Cl7ThTl3 (Cm) | r²SCAN+rVV10 | Cl 3p orbital occupancy per atom: 5.4 | band center ε_3p − E_VBM of occupied Cl states: -1.74 eV
AuHf6In (Pm-3) | r2SCAN meta-GGA | unscreened Drude plasma frequency ħω_p: 2.97 eV | lowest plasmon energy: 15.54 eV | plasmonic quality factor −ε_1/ε_2 at 633 nm: 0.47 | solar absorptance α_s (opaque): 35 % | luminous transmittance of a 10 nm thick film: 20 % | interband ε_2 averaged over 800–2500 nm: 51